Computed values

1. (111) surface of copper with one adatom, reaction Cu* + HCOOH(g) → Cu(HCOO)* + 0.5 H2(g) at the added Cu atom (originally bonded to 3 Cu), 1.37 nm² cell: rev-vdW-DF2//r2SCAN+rVV10 (remark: not checked against measurements) reaction energy of ligand uptake -0.89 eV
2. bixbyite-structure In2O3(111) fluorinated to 3.4 F per nm², reaction In(NH3)* + NH3(g) → In(NH3)2* at a top In atom (originally bonded to 3 O and 3 F), 1.78 nm² cell: HSE06-D3(BJ)//r2SCAN+rVV10 (remark: not checked against measurements; a state may be metastable) reaction energy of ligand uptake 0.95 eV
3. ZnF2 (110), reaction Zn* + F* + Al(CH3)3(g) → Zn(CH3)* + AlF(CH3)2(g) at a top Zn atom (originally bonded to 5 F), 1.65 nm² cell: rev-vdW-DF2//r2SCAN+rVV10 (remark: not checked against measurements) reaction energy of ligand uptake -0.37 eV
4. NiCl2 (10-14), reaction Ni(OiPr)* + Cl* + iPrOH(g) → Ni(OiPr)2* + HCl(g) at a top Ni atom (originally bonded to 5 Cl), 1.44 nm² cell: rev-vdW-DF2//r2SCAN+rVV10 (remark: not checked against measurements) reaction energy of ligand uptake 0.70 eV
5. GaN(0001), with three Cl for every four top Ga atoms, reaction Ga* + Cl* + Hacac(g) → Ga(acac)* + HCl(g) at a top Ga atom (originally bonded to 3 N and 2 Cl), 1.05 nm² cell: HSE06-D3(BJ)//r2SCAN+rVV10 (remark: not checked against measurements; the polar slab has an unscreened field) reaction energy of ligand uptake -0.08 eV
6. YF3(010), reaction Y(OCH3)2* + F* + CH3OH(g) → Y(OCH3)3* + HF(g) at a top Y atom (originally bonded to 8 F), 1.66 nm² cell: ωB97M-V//r2SCAN+rVV10 (remark: not checked against measurements; a state may be metastable) reaction energy of ligand uptake 0.88 eV
7. fluorinated α-Al2O3(0001) with 15.3 F/nm², reaction Al* + F* + Hdmae(g) → Al(dmae)* + HF(g) (dmae = 2-dimethylaminoethoxide) at a top Al atom (originally bonded to 3 O and 3 F), 1.37 nm² cell: ωB97M-V//r2SCAN+rVV10 (remark: not checked against measurements) reaction energy of ligand uptake -0.05 eV
8. fluorinated wurtzite ZnO(10-10), with 11.9 F per nm², reaction Zn(tfac)* + F* + Htfac(g) → Zn(tfac)2* + HF(g) (tfac = trifluoroacetylacetonate) at a top Zn atom (originally bonded to 4 F and 1 O), 1.34 nm² cell: RPBE//r2SCAN+rVV10 (remark: not checked against measurements; the surface is metastable, as it has a lower form) reaction energy of ligand uptake 1.04 eV
9. α-AlF3(01-12) at its fivefold site, reaction Al(C2H5)* + F* + C2H6(g) → Al(C2H5)2* + HF(g) at a top Al atom (originally bonded to 5 F), 1.92 nm² cell: HSE06-D3(BJ)//r2SCAN+rVV10 (remark: not checked against measurements; a state may be metastable) reaction energy of ligand uptake 3.80 eV
10. MnCl2 (10-14), reaction Mn* + TMEDA(g) → Mn(TMEDA)* (TMEDA = tetramethylethylenediamine) at a top Mn atom (originally bonded to 5 Cl), 1.58 nm² cell: ωB97M-V//r2SCAN+rVV10 (remark: not checked against measurements) reaction energy of ligand uptake -1.81 eV
11. amorphous HfOF2, reaction Hf(hfac)2* + F* + Hhfac(g) → Hf(hfac)3* + HF(g) at a top Hf atom (originally bonded to 6 F), 1.39 nm² cell: RPBE//r2SCAN+rVV10 (remark: not checked against measurements; a state may be metastable; crowded by its periodic images; one site of one small amorphous model) reaction energy of ligand uptake 2.93 eV
12. HfF4 (100), reaction Hf* + F* + CH3SH(g) → Hf(SCH3)* + HF(g) at a top Hf atom (originally bonded to 6 F), 1.52 nm² cell: RPBE//r2SCAN+rVV10 (remark: not checked against measurements) reaction energy of ligand uptake 0.88 eV
13. HfF4(100), reaction Hf(C2H5)* + F* + Zn(C2H5)2(g) → Hf(C2H5)2* + ZnF(C2H5)(g) at a top Hf atom (originally bonded to 6 F), 1.52 nm² cell: RPBE//r2SCAN+rVV10 (remark: not checked against measurements) reaction energy of ligand uptake 1.64 eV
14. pristine MgO(100) surface, reaction Mg* + CF3COOH(g) → Mg(CF3COO)* + H* (on O) at a top Mg atom (originally bonded to 5 O), 1.41 nm² cell: RPBE//r2SCAN+rVV10 (remark: not checked against measurements) reaction energy of ligand uptake -0.70 eV
15. m-HfO2(-111) fluorinated to 18.3 F per nm², reaction HfCl2* + F* + SiCl4(g) → HfCl3* + SiFCl3(g) at a top Hf atom (originally bonded to already come out onto the surface, 6.3 Å from its site, and has 6 F), in a rebuilt form of the surface, 1.31 nm² cell: HSE06-D3(BJ)//r2SCAN+rVV10 (remark: not checked against measurements; the surface has many rebuilt forms, and lower ones may exist; the surface is metastable, as it has a lower form) reaction energy of ligand uptake -0.29 eV
16. (10-14) surface of CoCl2 with one extra CoCl2 unit, reaction Co* + Cl* + CH4(g) → Co(CH3)* + HCl(g) at the added Co atom (originally bonded to 4 Cl), 1.49 nm² cell: r2SCAN+rVV10 (remark: not checked against measurements; another spin state is close in energy) reaction energy of ligand uptake 1.81 eV